First-principles data

* Sc6PtSe5 in C2/m, (010) surface, 11.5 Å film: DFT (PBEsol) D(E) averaged from about 0.2 eV below to about 0.2 eV above E_F 0.477 states/eV per atom
* orthorhombic MoCo2 in Cmcm, #63, (001) face, film 8.2 angstroms in thickness: hybrid DFT (HSE06) D(E) averaged from about 0.2 eV below to about 0.2 eV above E_F 0.452 states/eV per atom, spin polarisation in the vicinity of the Fermi level 3.70 %, max. atomic spin moment m_s 1.998 Bohr magnetons
* orthorhombic Au2ZnAl2 in Pmmn, #59, (010) face, film 10.8 angstroms in thickness: r2SCAN+rVV10+SOC (remark: doubtful) D(E) averaged from about 0.2 eV below to about 0.2 eV above E_F 0.257 states/eV per atom
* orthorhombic VS in Pnma, #62, (010) face, film 9.5 angstroms in thickness: DFT (PBEsol) D(E) averaged from about 0.2 eV below to about 0.2 eV above E_F 0.967 states/eV per atom
* trigonal Y3PBi2 in P-3m1, #164: AM05 D(E) averaged from about 0.2 eV below to about 0.2 eV above E_F 0.243 states/eV per atom
* Ag2H2F5 in Immm: DFT (LDA) D(E) averaged from about 0.2 eV below to about 0.2 eV above E_F 0.545 states/eV per atom
* cubic ZrPtIn in F-43m, #216: hybrid DFT (HSE06) D(E) averaged from about 0.2 eV below to about 0.2 eV above E_F 1.720 states/eV per atom, average Fermi velocity 1.803 10⁵ m/s
* Au4Cu4In in I4/m, (100) surface, 16.1 Å film: DFT (r2SCAN) (remark: doubtful) D(E) averaged from about 0.2 eV below to about 0.2 eV above E_F 0.323 states/eV per atom
* monoclinic In3Ga2Sn2 in C2/m, #12: r2SCAN+SOC (remark: doubtful) D(E) averaged from about 0.2 eV below to about 0.2 eV above E_F 0.409 states/eV per atom
* PrCd2, thin (10-10)-oriented layer, approximately 9 Å thick: DFT (r2SCAN) D(E) averaged from about 0.2 eV below to about 0.2 eV above E_F 1.192 states/eV per atom, spin polarisation in the vicinity of the Fermi level 41.09 %, max. atomic spin moment m_s 2.592 Bohr magnetons
* rhombohedral Fe3AlGe in R-3m, #166, (10-11) face, film 12.6 angstroms in thickness: hybrid DFT (HSE06) D(E) averaged from about 0.2 eV below to about 0.2 eV above E_F 0.362 states/eV per atom, spin polarisation in the vicinity of the Fermi level -7.08 %, max. atomic spin moment m_s 2.860 Bohr magnetons
* TiNiSi2, thin (100)-oriented layer, ≈11-Å-thick layer with the outermost Ti substituted by Zr, indices in the ordered crystal's lattice basis: DFT (r2SCAN) D(E) averaged from about 0.2 eV below to about 0.2 eV above E_F 0.648 states/eV per atom
* orthorhombic CaIrInGa2Al in Pmma, #51, (001) face, film 21.3 angstroms in thickness: optB88-vdW D(E) averaged from about 0.2 eV below to about 0.2 eV above E_F 0.383 states/eV per atom
* TiCo2Al3 in P4/mmm, (110) surface, 9.9 Å film: DFT (PBEsol) D(E) averaged from about 0.2 eV below to about 0.2 eV above E_F 0.824 states/eV per atom
* tetragonal BaAg2BSe4 in I-42m, #121: DFT (LDA) D(E) averaged from about 0.2 eV below to about 0.2 eV above E_F 0.422 states/eV per atom
* tetragonal CuZrP2 in P4/nmm, #129, (100) face, film 8.9 angstroms in thickness: DFT (LDA) (remark: doubtful) D(E) averaged from about 0.2 eV below to about 0.2 eV above E_F 0.385 states/eV per atom